With r²SCAN, we obtain for the 193Ir Mössbauer spectrum of Ti4Ir3Pd (Pmma) an average Mössbauer isomer shift (IS) referenced to iridium metal of 1.49 mm/s.
With r²SCAN, we obtain for the 193Ir Mössbauer spectrum of CoIr6Zn (C2/m) an average Mössbauer isomer shift (IS) referenced to iridium metal of 0.16 mm/s.
Calculations on the 193Ir Mössbauer spectrum of Sc4Ir3Pt (R-3m) with r²SCAN yield an average Mössbauer isomer shift (IS) referenced to iridium metal of 1.33 mm/s.
With r²SCAN, we obtain for the 193Ir Mössbauer spectrum of ordered IrSn0.75Ge0.25 (Pm) an average Mössbauer isomer shift (IS) referenced to iridium metal of -0.40 mm/s.
Calculations on the 193Ir Mössbauer spectrum of V4Rh4Ir5 (I4/m) with r²SCAN yield an average Mössbauer isomer shift (IS) referenced to iridium metal of 1.03 mm/s.
Calculations on the 193Ir Mössbauer spectrum of Rh5Ir6Cu (Immm) with r²SCAN yield an average Mössbauer isomer shift (IS) referenced to iridium metal of 0.42 mm/s.
With r²SCAN, we obtain for the 193Ir Mössbauer spectrum of YIr2P (I41/amd) an average Mössbauer isomer shift (IS) referenced to iridium metal of 0.51 mm/s.
With r²SCAN, we obtain for the 193Ir Mössbauer spectrum of Hf2Ru3Ir3 (Pmmm) an average Mössbauer isomer shift (IS) referenced to iridium metal of 1.00 mm/s.
Calculations on the 193Ir Mössbauer spectrum of Nb2Ir2GeSi (Pm) with r²SCAN yield an average Mössbauer isomer shift (IS) referenced to iridium metal of 1.38 mm/s.
With r²SCAN, we obtain for the 193Ir Mössbauer spectrum of Ru3Ir7 (C2/m) an average Mössbauer isomer shift (IS) referenced to iridium metal of 0.46 mm/s.
Calculations on the 193Ir Mössbauer spectrum of BiGaIr2S6 (P21/m) with r²SCAN yield an average Mössbauer isomer shift (IS) referenced to iridium metal of -0.79 mm/s.
With r²SCAN, we obtain for the 193Ir Mössbauer spectrum of W2Rh3Ir3 (Pm) an average Mössbauer isomer shift (IS) referenced to iridium metal of 0.71 mm/s.
Calculations on the 193Ir Mössbauer spectrum of Sr2Ir4InGa3 (P-4m2) with r²SCAN yield an average Mössbauer isomer shift (IS) referenced to iridium metal of 0.35 mm/s.
Calculations on the 193Ir Mössbauer spectrum of ordered Ta0.25Nb0.75Ir (Pmma) with r²SCAN yield an average Mössbauer isomer shift (IS) referenced to iridium metal of 1.13 mm/s.
Calculations on the 193Ir Mössbauer spectrum of Sc4Ir5Ga (P4/mmm) with r²SCAN yield an average Mössbauer isomer shift (IS) referenced to iridium metal of 0.57 mm/s.
Calculations on the 193Ir Mössbauer spectrum of Ba4YIr3O12 (C2/m) with r²SCAN yield an average Mössbauer isomer shift (IS) referenced to iridium metal of -0.53 mm/s.